At the r2SCAN meta-GGA level, SrRh₂InSn [P4/nmm] shows a ρ × λ (worst axis) of 24.7 ×10⁻¹⁶ Ω m². At the r2SCAN+rVV10 level, CsYTeSe [R3m] shows a main component V_zz of the EFG tensor at Te of 1.67 ×10²¹ V/m², an EFG asymmetry parameter η at the Te site of 0.00, a main component V_zz of the EFG tensor at Se of -0.85 ×10²¹ V/m² and an EFG asymmetry parameter η at the Se site of 0.00. According to HSE06 hybrid DFT, Ba₃Fe₂TiO₉ [P3̄m1] has a maximum absolute local magnetic moment on Fe (atomic-sphere integration) of 3.62 μB. According to r2SCAN meta-GGA, Ba2Pd4PtSn3 [P-4m2] has a DOS at the Fermi level of 0.61 per eV per atom. At the r2SCAN+rVV10 level, CaIn₂Sb [P4/mmm] shows an average volume per atom of 26.4 Å³ per atom. At the r2SCAN+rVV10 level, BaMnBiF [P4/nmm] shows a Pugh's ratio B/G of 1.78, a longitudinal speed of sound of 3.37 km s⁻¹, a transverse acoustic velocity of 1.91 km s⁻¹, an average speed of sound of 2.12 km s⁻¹, a Θ_D of 216 K and a minimum lattice thermal conductivity κ_min of 0.47 W/m·K. At the r2SCAN meta-GGA level, RuRh₆Ga [P4/mmm] shows an elastic tensor component C11 of 417 GPa, an elastic tensor component C12 of 192 GPa, an elastic tensor component C13 of 193 GPa, an elastic tensor component C33 of 396 GPa, an elastic tensor component C44 of 158 GPa and an elastic tensor component C66 of 179 GPa. At the r2SCAN meta-GGA level, CuAgZnGa [P4mm] shows a main component V_zz of the EFG tensor at Zn of 0.78 ×10²¹ V/m², an EFG asymmetry parameter η at the Zn site of 0.00, a magnitude of the Zn quadrupole coupling constant of 2.30 MHz and a highest Zn NQR frequency of 0.691 MHz. According to HSE06 hybrid DFT, Fr2RbGdF6 [Fm-3m] has a computed smallest direct band-gap energy E_g,dir of 7.54 eV and a computed E_g (with SOC) of 7.33 eV. At the r2SCAN meta-GGA level, ordered Hf₀.₇₅Zr₀.₂₅ [P6₃/mmc] shows a magnitude of the Zr quadrupole coupling constant of 19.6 MHz and a highest Zr NQR frequency of 5.89 MHz. At the r2SCAN meta-GGA level, NiAuSb [F4̄3m] shows an elastic tensor component C11 of 152 GPa, an elastic tensor component C12 of 107 GPa and an elastic tensor component C44 of 18.5 GPa. According to r2SCAN+U, Na₃ScCr₂O₆ [C2/m] has a hole effective mass at 7 degrees from the crystallographic a direction of 5.5 m0, a hole mass along the b-axis of 5.6 m0 and a hole effective mass at 7° from the c* axis of 9.1 m0. According to r2SCAN+U, CaScPuO₆ [P3̄1c] has a Pu atomic magnetic moment μ(Pu) of 1.24 μB and an O atomic magnetic moment μ(O) of -0.08 μB. At the r2SCAN meta-GGA level, La₂Rh₄CuSb₃ [P4̄m2] (remark: metallic, and in good metals electrons carry most of the heat) shows a Pugh's ratio B/G of 3.44, a longitudinal speed of sound of 4.46 km s⁻¹, a transverse acoustic velocity of 2.04 km s⁻¹, an average speed of sound of 2.30 km s⁻¹, a Θ_D of 249 K and a minimum lattice thermal conductivity κ_min of 0.63 W/m·K. According to r2SCAN+rVV10, HgIn₅Br₆ [C2/m] has a ΔE_f of -0.63 eV atom⁻¹. At the r2SCAN meta-GGA level, Hf2Nb2Pd [I4/mmm] shows an average volume per atom of 18.6 Å³ per atom.